compound; symmetry; theory; result
Ti₈CrGe₂ (titanium chromium germanide); Immm, orthorhombic; r²SCAN; "principal EFG component Vzz at the Cr site 5.22 ×10²¹ V/m²; Cr-site field-gradient asymmetry parameter 0.79; absolute value of the nuclear quadrupole coupling constant of chromium 18.9 MHz; max. NQR freq. (Cr) 10.4 MHz; principal EFG component Vzz at the Ge site 3.06 ×10²¹ V/m²; Ge-site field-gradient asymmetry parameter 0.91"
Sc4PdAg; F-43m; r²SCAN; DOS at EF 1.02 per eV per atom
In12Bi3Sb; P4/mmm; r²SCAN+rVV10; "ε2 at 3 eV excluding the intraband (Drude) term 11; ε2 at 5 eV excluding the intraband (Drude) term 1.9"
Ni₂RuIr₂ intermetallic; Immm, orthorhombic; HSE06; calculated band gap 0.00 eV
Ag1 Ge2 S6 Y1; C2/c, monoclinic; r²SCAN; "absolute value of the nuclear quadrupole coupling constant of germanium 14.5 MHz; max. NQR freq. (Ge) 2.38 MHz"
MnSbTe4; C2/m; r²SCAN+rVV10; "absolute value of the nuclear quadrupole coupling constant of antimony 50.1 MHz; max. NQR freq. (Sb) 14.0 MHz"
Rh₃Ge₂ (rhodium germanide); P-3m1, trigonal; r²SCAN; "real relative permittivity (n² − k²) at 633 nm 2.2; dielectric loss factor ε″ at 633 nm wavelength 17"
Zr2ZnC; Cmcm; r²SCAN; atomic volume 16.4 Å3/atom